Computed values

Crystal & Symmetry & System & Theory & Remark & Vacuum work function [eV] \\
\hline
AlBiS2 & P2/c & (010) surface, 10.5 Å film & WC & - & 4.87 \\
monoclinic RuCoNi & C2/m & (1 0 0) face, 20.9 Å thin film & HISS & doubtful & 3.85 \\
monoclinic Ti$_{2}$HfMoC$_{4}$ & C2/m & (0 1 0) face, 7.7 Å thin film & r²SCAN+SOC & - & 3.75 \\
WMo2Ge6 & Immm & (010) surface, 4.1 Å film & HSE06 & - & 4.54 \\
cubic TiRuRhIn & F$\bar{4}$3m & (1 1 0) face, 6.6 Å thin film & HISS & - & 4.22 \\
tetragonal Co$_{3}$Zn & P4/mmm & (1 1 0) face, 8.9 Å thin film & SOGGA & - & 4.69 \\
orthorhombic Sc$_{3}$FeC$_{4}$ & Immm & (0 1 0) face, 4.3 Å thin film & HSE06 & - & 3.52 \\
trigonal MoRuIrO$_{6}$ & P3m1 & (11$\bar{2}$0) face, 6.9 Å thin film & r²SCAN+rVV10 & doubtful & 4.96 \\
orthorhombic SrPd$_{2}$Al & Pmmn & (1 0 0) face, 8.6 Å thin film & r2SCAN & - & 3.45 \\
NbPd2 & - & (010) film, about 10 Å thick, with Ag for the outermost Pd & r2SCAN & - & 4.28 \\
rhombohedral MgAu$_{4}$Zn$_{2}$Al & R$\bar{3}$m & (10$\bar{1}$0) face, 3.9 Å thin film & PBEsol & - & 4.26 \\
Nb3Br8 & P-3m1 & sheet, 1 layer & r²SCAN+D3(BJ) & doubtful & 4.50 \\
tetragonal SrRhCoAs$_{2}$ & I$\bar{4}$m2 & (1 0 0) face, 7.8 Å thin film & PBEsol & - & 4.05 \\
trigonal La$_{6}$RhCo$_{2}$ & P$\bar{3}$1m & (10$\bar{1}$0) face, 12.1 Å thin film & r2SCAN & - & 2.73 \\
hexagonal Mg$_{3}$Y$_{3}$Au$_{2}$Ga & P$\bar{6}$2m & (10$\bar{1}$0) face, 13.1 Å thin film & r²SCAN+SOC & - & 3.26 \\
tetragonal Hf$_{3}$Se$_{2}$ & I4/mmm & ultrathin sheet, 2 layers thick & optB86b-vdW & doubtful & 4.05 \\
MgIr$_{2}$Sn$_{2}$ & - & (10$\bar{1}$0) thin film, thickness: approx. 12 Å, indexing: ordered cell & r2SCAN & - & 4.64 \\
NbSn2 & I4/mmm & (001) surface, 4.6 Å film & HSE06 & doubtful & 4.25 \\
ZrPtSSe$_{3}$ & - & point defect Y$_\text{Zr}$ in a sheet, substitution level 1/6 & HSE06 & doubtful & 5.79 \\
hexagonal Mg$_{4}$Zn$_{3}$ & P6$_{3}$/m & (0001) face, 11.5 Å thin film & r2SCAN & - & 3.92 \\
orthorhombic RhPtGe$_{2}$ & Pmn2$_{1}$ & (0 1 0) face, 5.5 Å thin film & HSE06 & doubtful & 4.76 \\
Au$_{5}$Cu$_{4}$ & - & (001) thin film, ≈7-Å-thick layer & HSE06 & doubtful & 4.58 \\
rock-salt yttrium monosulfide & Fm$\bar{3}$m & (0 0 1) face, 16.4 Å thin film & r2SCAN & - & 2.23 \\
Sc3Zn2Ga & P-3m1 & (11-20) surface, 4.7 Å film & PBEsol & - & 3.69 \\
YZnSn$_{2}$ & - & (100) thin film, ≈9-Å-thick layer & PBEsol & - & 3.90 \\
tetragonal LaSc$_{5}$Rh$_{4}$ & P4/mmm & (1 0 1) face, 12.6 Å thin film & rMS-RPBEl & - & 3.27 \\
trigonal RuCu$_{2}$Al$_{6}$ & P$\bar{3}$m1 & (10$\bar{1}$0) face, 10.5 Å thin film & r²SCAN+SOC & - & 4.46 \\
tetragonal SrNi$_{2}$Sb$_{2}$ & P4/nmm & (1 0 0) face, 8.9 Å thin film & PBEsol & - & 3.92 \\
orthorhombic ScHfGe$_{4}$ & Amm2 & (0 1 0) face, 7.6 Å thin film & HSE06 & - & 4.49 \\
tetragonal MgY$_{2}$Cu$_{2}$ & P4/mbm & (1 0 0) face, 7.6 Å thin film & r²SCAN+SOC & - & 3.31 \\
tetragonal MgIr$_{4}$ & I4/m & (1 1 0) face, 17.2 Å thin film & LDA & - & 5.16 \\
tetragonal CaPdPtGe$_{2}$ & I$\bar{4}$m2 & (1 0 0) face, 4.3 Å thin film & r²SCAN+SOC & - & 3.99 \\